Simulation summary

With MS-B86bl, we obtain for a neutral Si-on-Au antisite defect (Si_Au) in NpAu2Si2 (I4/mmm, No. 139) (25-atom supercell, referenced to the pure elements) (remark: doubtful: it includes the strain energy of another functional's geometry) an E_f of 1.3 eV.
Calculations on the (010) surface of BeZnS2 (Cm) (7.2 Å film) with HSE06 hybrid DFT yield an E_vac − E_VBM of 7.0 eV.
With r2SCAN+rVV10, we obtain for an atomically thin sheet of MnSnS4 (P2/m, No. 10) (2-layer stack) a largest atomic spin magnetic moment of 3.279 Bohr magnetons.
With r2SCAN meta-GGA, we obtain for the (110) facet of ScZrRh2 (Fm-3m, No. 225) (11.4 Å thick film) an electronic density of states near the Fermi level (within about 0.2 eV) of 0.506 states/eV per atom.
Calculations on the (100) facet of ZrHgS2 (C2/c, No. 15) (6.2 Å thick film) with HSE06 hybrid DFT yield a calculated bandgap of 1.5 eV.
With DFT (PBEsol), we obtain for the (001) facet of Ta3Mo (P21/m, No. 11) (11.0 Å thick film) an electronic density of states near the Fermi level (within about 0.2 eV) of 0.907 states/eV per atom.
Calculations on WSTe (F-43m, No. 216) with r2SCAN+D3(BJ) yield an E_form of -0.5 eV/atom.
With DFT (PBEsol), we obtain for AuTaS3 (Cmcm, No. 63) an electronic density of states near the Fermi level (within about 0.4 eV) of 0.072 states/eV per atom.
Calculations on the (101) surface of Nb5Cr4Fe (P4/mmm) (9.0 Å film) with HSE06 hybrid DFT yield a calculated bandgap of 0.0 eV.
Calculations on a neutral missing Mo atom (V_Mo) (next to 6 S) in Mo3S3Se2Te (P3m1, No. 156) (supercell size: 36 atoms) with r2SCAN+D3(BJ) yield an average outward displacement of the defect's nearest neighbors of 0.039 Å and a largest atomic shift in the host crystal of 0.088 Å.
Calculations on K2NaCrH6 (Fm-3m, No. 225) with r2SCAN meta-GGA yield a lattice constant a of 8.093 Å, a volumetric mass density of 1.995 g cm⁻³, a mean nearest-neighbour (NN) spacing of 2.029 Å and a min. internuclear distance of 1.749 Å.
Calculations on the (10-10) facet of Hf3Zr3AuSb2 (P-62m, No. 189) (6.7 Å thick film) with DFT (PBEsol) yield an electronic density of states near the Fermi level (within about 0.2 eV) of 1.373 states/eV per atom.
Calculations on a neutral S interstitial (S_i) in Zn6S5Se (Pm, No. 6) (supercell size: 24 atoms) with DFT (PBEsol) yield a calculated largest Eg near the Fermi energy of 1.321 eV and a calculated ε(lowest unoccupied) − ε(highest occupied) of 1.321 eV.
With HISS, we obtain for the (110) facet of InAu2Sb (P4/mmm, No. 123) (5.6 Å thick film) (remark: doubtful) an electronic density of states near the Fermi level (within about 0.2 eV) of 0.369 states/eV per atom.
With WC, we obtain for the (110) facet of TiIrZnGa (F-43m, No. 216) (8.6 Å thick film) (remark: doubtful: it includes the strain energy of another functional's geometry) a specific surface energy of 1.7 J m-2.
Calculations on a neutral missing Hf atom (V_Hf) in HfMoN (P3m1, No. 156) (supercell size: 27 atoms) with r2SCAN meta-GGA yield an electronic density of states near the Fermi level (within about 0.4 eV) of 0.450 states/eV per atom.
Calculations on the (010) facet of La2CoAg (P21/m, No. 11) (6.7 Å thick film) with PET-OMat-S (machine-learned potential) yield a specific surface energy of 0.6 J m-2.
Calculations on Zr6MoAg (C2/m, No. 12) with HSE06 hybrid DFT yield an electronic density of states near the Fermi level (within about 0.4 eV) of 0.838 states/eV per atom.
Calculations on Zn3SiGe2C3S3 (P31m, No. 157) with DFT (PBEsol) yield a B0 of 124 GPa.
With r2SCAN meta-GGA, we obtain for the (100) facet of LaPtRhGe2 (P4/nmm, No. 129) (4.3 Å thick film) (remark: doubtful) an electronic density of states near the Fermi level (within about 0.2 eV) of 0.702 states/eV per atom.
With DFT-LDA, we obtain for a sheet of NbMoSe3Te (Pmn21) (3 layers) (remark: doubtful) a vacuum work function of 5.7 eV.
Calculations on Fe replacing As (Fe_As) (6-fold site) in alpha-As2Te3 (1 out of 12) with rev-vdW-DF2 (remark: doubtful: the moment doesn't fit the electron count, so bands are partly filled on this k-mesh) yield a total magnetic moment per cell of 0.762 Bohr magnetons and a largest atomic spin magnetic moment of 0.811 Bohr magnetons.
Calculations on the (110) facet of Nb2Rh2InSb (I-42d, No. 122) (8.7 Å thick film) with WC (remark: doubtful: it includes the strain energy of another functional's geometry) yield a specific surface energy of 2.1 J m-2.
Calculations on SrInAlS4 (P4/nbm, No. 125) with vdW-DF yield a V/N of 27 Å³ per atom.